DFT results

formula & space group & case & observed & method & remark & result \\
\hline
CoOsO4 & C2/m & - & - & DFT-HSE06 & - & average volume per atom 10.5 A^3/atom \\
PtGe2 & Cmce & dilute P solute & - & DFT-r2SCAN & - & dissolution energy of phosphorus 0.22 eV; phosphorus solution energy E$_{sol}$ at saturation 0.90 eV; relaxation volume of the P solute -2.6 Å³; change in heat of solution ΔH$_{sol}$ on going from the elemental reference to saturation 0.68 eV \\
wurtzite-stannite SnHgAg$_2$S$_4$ & - & - & band gap 1.32 eV (wurtzite-stannite) & DFT-HSE06 & - & calculated direct gap E$_g$^dir 1.03 eV \\
CaBa$_4$Si$_2$Sb & I4/mcm, No. 140 & - & - & DFT-r2SCAN & - & density 4.27 g/cc; energy above the convex hull of competing phases 44 meV per atom; cohesive energy (E$_{coh}$) 3.49 eV per atom; Fermi-level density of states 0.23 per eV per atom \\
GaRh$_2$As & P2$_1$, No. 4 & - & - & r²SCAN+rVV10 & - & average volume per atom 14.5 A^3/atom \\
CuInSiS4 & I-4 & - & - & r²SCAN+rVV10 & - & density 3.87 g/cc; energy above the convex hull of competing phases 11 meV per atom; cohesive energy (E$_{coh}$) 4.10 eV per atom \\
gallium(II) sulfide & C2/m, No. 12 & (20$\bar{1}$) face & - & DFT-r2SCAN & - & surface energy γ 0.03 J/m^2 \\
MoW$_7$ & R$\bar{3}$m, No. 166 & - & - & DFT-r2SCAN & - & magnetic moment per atom 0.00 Bohr magnetons per atom \\
GdBi11Ge12Te36 & C2 & - & - & DFT-HSE06 & - & calculated energy gap 0.66 eV \\
Ti2AuC & P4/nmm & - & - & DFT-r2SCAN & - & magnetic moment per atom 0.00 Bohr magnetons per atom \\
Pb2Ru2O7 & Fd-3m & - & - & DFT-r2SCAN & - & shear modulus G 82 GPa; Young's modulus (Y) 207 GPa \\
Ti4C3As & P63/mmc & - & - & DFT-r2SCAN & - & calculated energy gap 0.00 eV \\
Al$_5$GeP$_4$ & I$\bar{4}$m2, No. 119 & - & - & DFT-PBEsol & - & compression modulus 79 GPa \\
V$_{18}$Nb$_{18}$ScYC$_{38}$ & R$\bar{3}$, No. 148 & (10$\bar{1}$1) face & - & DFT-r2SCAN & - & surface energy γ 2.09 J/m^2 \\
GaSi4H3Se & P21/m & - & - & DFT-r2SCAN & - & formation energy per atom -0.11 eV per atom \\
Pa$_2$GeO$_6$ & P$\bar{1}$, No. 2 & - & - & DFT-r2SCAN & - & formation energy per atom -3.23 eV per atom \\
In$_{31}$GdO$_{48}$ & P2, No. 3 & - & - & DFT-HSE06 & - & calculated energy gap 2.66 eV \\
RuP$_2$O$_6$ & C2/c, No. 15 & - & - & r²SCAN+rVV10 & - & shear modulus G 48 GPa; Young's modulus (Y) 120 GPa \\
GeTe2 & P42/nmc & - & - & r²SCAN+D4 & - & shear modulus G 9 GPa; Young's modulus (Y) 25 GPa \\
Rh$_2$Os$_3$NiTa$_2$ & P$\bar{4}$m2, No. 115 & - & - & DFT-r2SCAN & - & shear modulus G 152 GPa; Young's modulus (Y) 393 GPa \\
PbSO$_3$F$_4$ & P2$_1$3, No. 198 & - & - & DFT-r2SCAN & - & formation energy per atom -1.60 eV per atom \\
Al$_2$CuPS$_2$ & I$\bar{4}$m2, No. 119 & - & - & DFT-r2SCAN & - & density 3.09 g/cc; energy above the convex hull of competing phases 20 meV per atom; cohesive energy (E$_{coh}$) 4.27 eV per atom \\
V$_2$Tl$_3$KSb$_2$O$_{12}$ & Pm, No. 6 & - & - & r²SCAN+rVV10 & - & density 5.96 g/cc; cohesive energy (E$_{coh}$) 4.75 eV per atom \\
SbP6 & C2/m & - & - & r²SCAN+rVV10 & with most of the surface rearranged & ⟨γ⟩_Wulff 0.37 J/m^2; proportion of the equilibrium particle surface occupied by the dominant facet type 34 %; Wulff shape flatness 1.99; degree of elongation of the equilibrium particle shape 1.8; Wulff shape sphericity Ψ 0.74; formation energy at a particle size of 5 nm 0.121 eV per atom \\
PbNi$_2$Co$_{15}$ & Cmcm, No. 63 & - & - & DFT-r2SCAN & the magnetic order is undecided & magnetic moment per atom 1.59 Bohr magnetons per atom \\
Ta10Ir2Ga3 & Pnnm & neutral Ga vacancy, Ga-rich & - & DFT-r2SCAN & - & defect formation enthalpy ΔH$_f$ 3.27 eV \\
LiCuSb2S4 & Pm & (011) surface & - & DFT-r2SCAN & - & surface energy γ 0.18 J/m^2 \\
KNaBaO2 & P21/m & - & - & r²SCAN+rVV10 & - & density 4.12 g/cc; energy above the convex hull of competing phases 32 meV per atom; cohesive energy (E$_{coh}$) 3.88 eV per atom \\
Bi$_2$AuRh & P$\bar{3}$m1, No. 164 & - & - & DFT-r2SCAN & - & density 12.71 g/cc; energy above the convex hull of competing phases 54 meV per atom; cohesive energy (E$_{coh}$) 3.47 eV per atom; Fermi-level density of states 0.57 per eV per atom \\
Sr2TiGeO6 & P4/mmm & - & - & DFT-r2SCAN & - & density 5.68 g/cc; energy above the convex hull of competing phases 19 meV per atom; cohesive energy (E$_{coh}$) 5.89 eV per atom \\
NiFeP$_6$ & Pn$\bar{3}$, No. 201 & - & - & DFT-r2SCAN & - & density 4.32 g/cc; energy above the convex hull of competing phases -30 meV per atom; cohesive energy (E$_{coh}$) 4.12 eV per atom; Fermi-level density of states 0.02 per eV per atom \\
Al$_3$Rb$_6$H$_4$F$_{11}$ & Pmmm, No. 47 & - & - & DFT-r2SCAN & - & density 3.10 g/cc; energy above the convex hull of competing phases 16 meV per atom; cohesive energy (E$_{coh}$) 4.08 eV per atom \\